DFT results

S substituting for Cu at the Σ9 (221)[1-10] symmetric tilt grain boundary in fcc Cu, 0.39 nm² of boundary per S atom, tensile test along the boundary normal at T = 0 K, in-plane lattice constants held fixed, 80-site bicrystal, shortest in-plane dimension 5.1 Å, boundary separation 12 Å by r2SCAN meta-GGA -> mean lateral stress at the peak normal stress (tension positive) 6.9 GPa, shear stress on the boundary plane at the peak normal stress 0.3 GPa